DFT results

When the gas-phase ion-pair formation e⁻ + HfCp(OMe) → Hf(OMe)⁺ + Cp⁻ + e⁻ is calculated with ωB97M-V//ωB97X-D3(BJ) (remark: not checked against measurements; spin-contaminated), the thermochemical threshold energy at 0 K is 8.64 eV.
We ran PBE0-D3(BJ)//ωB97X-D3(BJ) on the gas-phase ion-pair formation e⁻ + RhMeCl → RhCl⁻ + CH3⁺ + e⁻ (remark: not checked against measurements) and found that its thermochemical threshold energy at 0 K is 10.62 eV.
We ran B2GP-PLYP-D3(BJ)//ωB97X-D3(BJ) on the ClF4 + F⁻ channel of DEA to gaseous ClF5 (remark: not checked against measurements) and found that its thermochemical threshold energy at 0 K is -1.74 eV.
We ran PBE0-D3(BJ)//ωB97X-D3(BJ) on the TiH3 + Cl⁻ channel of DEA to gaseous TiH3Cl (remark: not checked against measurements) and found that its thermochemical threshold energy at 0 K is 0.88 eV.
When the gas-phase dissociative electron attachment e⁻ + NbO2F → NbOF + O⁻ is calculated with CCSD(T)//ωB97X-D3(BJ) (remark: not checked against measurements; some of this molecule's thresholds have a large triples correction), the thermochemical threshold energy at 0 K is 5.52 eV.
We ran B2GP-PLYP-D3(BJ)//ωB97X-D3(BJ) on the gas-phase ion-pair formation e⁻ + WCp(NO) → W(NO)⁺ + Cp⁻ + e⁻ (remark: not checked against measurements; a ground state's spin is unsure; spin-contaminated) and found that its thermochemical threshold energy at 0 K is 10.75 eV.
When the Zn(SH) + H⁻ channel of DEA to gaseous ZnH(SH) is calculated with B2GP-PLYP-D3(BJ)//ωB97X-D3(BJ) (remark: not checked against measurements), the thermochemical threshold energy at 0 K is 2.72 eV.
We ran r2SCAN-D4//ωB97X-D3(BJ) on the electron-impact fragmentation of NHF gas into the cation NF⁺ and the atomic anion H⁻ (remark: not checked against measurements) and found that its thermochemical threshold energy at 0 K is 14.84 eV.
When the gas-phase dissociative electron attachment e⁻ + RhCl2(NH2) → RhCl(NH2)⁻ + Cl is calculated with r2SCAN-D4//ωB97X-D3(BJ) (remark: not checked against measurements; a ground state's spin is unsure), the thermochemical threshold energy at 0 K is 0.87 eV.
We ran ωB97M-V//ωB97X-D3(BJ) on the gas-phase dissociative ionization e⁻ + MeN=CH2 → CH3NCH⁺ + H + 2 e⁻ (parent molecule: N-methylmethanimine) and found that its thermochemical threshold energy at 0 K is 10.35 eV.
When the CHF + H⁻ channel of DEA to gaseous CH2F is calculated with B2GP-PLYP-D3(BJ)//ωB97X-D3(BJ) (remark: not checked against measurements), the thermochemical threshold energy at 0 K is 3.60 eV.
We ran r2SCAN-D4//ωB97X-D3(BJ) on the gas-phase dissociative electron attachment e⁻ + SnH3(NCO) → SnH3⁻ + NCO (remark: not checked against measurements) and found that its thermochemical threshold energy at 0 K is 1.88 eV.
When the gas-phase dissociative ionization e⁻ + Si2H5(NiPr2) → SiH3SiH2N(CH(CH3)2)CHCH3⁺ + CH3 + 2 e⁻ (parent molecule: (diisopropylamino)disilane) is calculated with B2GP-PLYP-D3(BJ)//ωB97X-D3(BJ) (remark: not checked against measurements), the thermochemical threshold energy at 0 K is 8.31 eV.
We ran ωB97M-V//ωB97X-D3(BJ) on the gas-phase dissociative ionization e⁻ + Ni(dmamp)2 → Ni(dmamp) + dmamp⁺ (rearranged) + 2 e⁻ (dmamp: 1-dimethylamino-2-methyl-2-propoxo) (remark: not checked against measurements) and found that its thermochemical threshold energy at 0 K is 9.19 eV.
We ran PBE0-D3(BJ)//ωB97X-D3(BJ) on gas-phase CO⁺ formation via e⁻ + MnBr(CO) → MnBr + CO⁺ + 2e⁻ (remark: not checked against measurements) and found that its thermochemical threshold energy at 0 K is 14.72 eV.
We ran r2SCAN-D4//ωB97X-D3(BJ) on the gas-phase dissociative electron attachment e⁻ + SbH2(SiMe3) → SbH2 + SiMe3⁻ (remark: not checked against measurements) and found that its thermochemical threshold energy at 0 K is 1.76 eV.
When the PH2⁻ + NCO channel of dissociative attachment to PH2(NCO) in the gas phase is calculated with r2SCAN-D4//ωB97X-D3(BJ) (remark: not checked against measurements), the thermochemical threshold energy at 0 K is 2.27 eV.
When the gas-phase dissociative ionization e⁻ + RuBr2(CO)4 → RuBr2(CO)3 + CO⁺ + 2 e⁻ is calculated with ωB97M-V//ωB97X-D3(BJ) (remark: not checked against measurements), the thermochemical threshold energy at 0 K is 15.48 eV.
When the gas-phase dissociative electron attachment e⁻ + InEtCl2 → InCl2 + C2H5⁻ is calculated with r2SCAN-D4//ωB97X-D3(BJ) (remark: not checked against measurements), the thermochemical threshold energy at 0 K is 2.64 eV.
We ran r2SCAN-D4//ωB97X-D3(BJ) on the gas-phase ion-pair formation e⁻ + Co(CO)2(NO)(CNMe) → Co(CO)(NO)(CNMe)⁻ + CO⁺ + e⁻ (CNMe: methyl isocyanide) (remark: not checked against measurements; the double hybrid and the other functionals disagree) and found that its thermochemical threshold energy at 0 K is 14.23 eV.
We ran B2GP-PLYP-D3(BJ)//ωB97X-D3(BJ) on the gas-phase dissociative ionization e⁻ + SiMe2(OMe)2 → SiMe2(OMe)⁺ + OCH3 + 2 e⁻ (remark: not checked against measurements) and found that its thermochemical threshold energy at 0 K is 11.09 eV.
We ran ωB97M-V//ωB97X-D3(BJ) on the gas-phase dissociative ionization e⁻ + HfCpF2 → HfF2 + Cp⁺ + 2 e⁻ (remark: not checked against measurements; the spin-orbit correction may lower a closed shell slightly too much) and found that its thermochemical threshold energy at 0 K is 12.57 eV.
When the gas-phase dissociative ionization e⁻ + InMe2(CH2Ph) → InMe2⁺ + CH2Ph + 2 e⁻ is calculated with ωB97M-V//ωB97X-D3(BJ) (remark: not checked against measurements), the thermochemical threshold energy at 0 K is 8.09 eV.
We ran ωB97M-V//ωB97X-D3(BJ) on the gas-phase dissociative ionization e⁻ + ZnMe(NCO) → ZnMe⁺ + NCO + 2 e⁻ (remark: not checked against measurements) and found that its thermochemical threshold energy at 0 K is 11.85 eV.
We ran CCSD(T)//ωB97X-D3(BJ) on the gas-phase dissociative ionization e⁻ + tBuBr → CH3CBr(CH2)CH3 + H⁺ + 2 e⁻ (parent molecule: tert-butyl bromide) and found that its thermochemical threshold energy at 0 K is 17.84 eV.
We ran r2SCAN-D4//ωB97X-D3(BJ) on the gas-phase dissociative ionization e⁻ + InH2(OiPr) → InH2 + OiPr⁺ (rearranged) + 2 e⁻ (remark: not checked against measurements) and found that its thermochemical threshold energy at 0 K is 8.89 eV.
When the gas-phase dissociative ionization e⁻ + Sn(nBu)Cl2 → Sn(nBu)Cl + Cl⁺ + 2 e⁻ is calculated with r2SCAN-D4//ωB97X-D3(BJ) (remark: not checked against measurements), the thermochemical threshold energy at 0 K is 15.77 eV.
We ran r2SCAN-D4//ωB97X-D3(BJ) on the gas-phase dissociative ionization e⁻ + AlCl(NMe2)2 → Al(NMe2)2⁺ + Cl + 2 e⁻ (remark: not checked against measurements) and found that its thermochemical threshold energy at 0 K is 11.56 eV.
We ran CCSD(T)//ωB97X-D3(BJ) on the electron-impact fragmentation of CFCl2I gas into the cation CFClI⁺ and the atomic anion Cl⁻ (remark: not checked against measurements) and found that its thermochemical threshold energy at 0 K is 7.50 eV.
We ran PBE0-D3(BJ)//ωB97X-D3(BJ) on the RuCl2Br + Cl⁻ channel of DEA to gaseous RuCl3Br (remark: not checked against measurements; a ground state's spin is unsure) and found that its thermochemical threshold energy at 0 K is -1.09 eV.
We ran r2SCAN-D4//ωB97X-D3(BJ) on the gas-phase dissociative ionization e⁻ + SeCl(NHMe) → SeCl + NHMe⁺ (rearranged) + 2 e⁻ (remark: not checked against measurements) and found that its thermochemical threshold energy at 0 K is 8.55 eV.
When the GaCl(PH3) + Cl⁻ channel of DEA to gaseous GaCl2(PH3) is calculated with CCSD(T)//ωB97X-D3(BJ) (remark: not checked against measurements), the thermochemical threshold energy at 0 K is -1.25 eV.